{"formula": "moly disilicide (MoSi2)", "sg": "I4/mmm, no. 139", "case": "0.2 at.% Si-rich", "xc": "PBEsol + transition-state theory with r2SCAN vibrations", "remark": "the same calculation in r2SCAN missed its lab check on diffusion in compounds; may not be converged with the cell's size; a lower path may exist", "activation energy for net-transport (non-tracer) diffusion of Si along the c axis at 300 °C [eV]": 4.73, "base-10 logarithm of the net-transport diffusion coefficient of silicon along [001], as distinct from its tracer value, in cm²/s at 100 °C": -62.7, "base-10 logarithm of the net-transport diffusion coefficient of silicon along [001], as distinct from its tracer value, in cm²/s at 300 °C": -40.4, "base-10 logarithm of the net-transport diffusion coefficient of silicon along [001], as distinct from its tracer value, in cm²/s at 400 °C": -34.2}